DFT results

AlBaIrZn2 [P4/mmm] was studied in r2SCAN, where its quadrupole coupling size (Ir) equals 108 MHz and its highest NQR line (Ir) equals 53.8 MHz. Within r2SCAN, IrO4Rb [C2/c] is found to have a quadrupole coupling size (Ir) of 108 MHz and a highest NQR line (Ir) of 56.0 MHz.